{"formula": "one N atom replacing one O atom in a-InGaZnO4 at a reduced density of 5.24 g/cm³", "case": "O site originally coordinated by Ga (1.87 Å) and two In (2.11 and 2.15 Å)", "xc": "HISS", "remark": "a learned potential made the glass; not checked against measurements, and a related check on crystals missed; a single hole may be bound too weakly; one site in one model", "effective two-electron correlation energy (U_eff) [eV]": -0.23}
{"formula": "a C dangling bond (backed by three Si) near the interface of SiO2 on 4H-SiC(1-100)", "case": "0.4 Å into the 4H-SiC from interface 1", "xc": "HISS", "remark": "one site in one model; the same calculation in HSE06 failed its lab check", "effective U for charge state 0 [eV]": 2.51}